Calculated properties

formula	space group	case	functional	formation energy [eV/atom]
rhombohedral NdHfAl₂	R3m	-	r2SCAN	-0.36
triclinic InTaF₃	P1	-	r2SCAN	-2.47
monoclinic Mg₃Al₃N₅	P2/m	-	HSE06	-1.15
monoclinic BaBiO₃	C2/m	-	r2SCAN	-2.00
tetragonal BaMgAsF	P4/nmm	-	r2SCAN+rVV10	-2.34
monoclinic Ir₂SiO₆	P2₁	-	r2SCAN	-1.56
ThCo2	P4332	-	r2SCAN	0.01
triclinic InRhVO₆	P1̄	-	r2SCAN	-1.71
Li4Hf2TiS6	P21/m	-	r2SCAN	-1.53
monoclinic Co₄Ni	P2₁/m	-	r2SCAN	0.00
tetragonal La₂Co₃CuGe₄	P4̄m2	-	r2SCAN	-0.54
monoclinic ordered Hg₀.₄Zn₀.₆O	Pc	-	r2SCAN+rVV10	-1.15
monoclinic CoSnF₄	C2/c	-	r2SCAN+U+rVV10	-2.37
monoclinic Nd₂PdBi	P2₁/c	non-spin-polarized	r2SCAN	-0.90
Ni2MnGeO6	P1	-	r2SCAN+U	-1.58
cubic Sc₄Ir₂Zn₃Sn₄	P4̄3m	-	r2SCAN+rVV10	-0.53
CF₄ phase II	-	-	optB86b-vdW	-1.93
tetragonal BaSrCu₂S₃	I4mm	-	r2SCAN	-1.35
VPdCuP2	C2/m	-	r2SCAN+rVV10	-0.48
hexagonal TiSi₂N₄	P6₃/mmc	-	r2SCAN	-1.25
hexagonal ordered MnSe₀.₅S₀.₅	P6̄m2	-	r2SCAN	-1.00
Ba2OsC2	C2/m	-	r2SCAN	0.04
monoclinic Tl₂MoO₆	P2₁/c	-	r2SCAN	-1.34
rhombohedral RuNb₂O₆	R3	-	r2SCAN	-2.33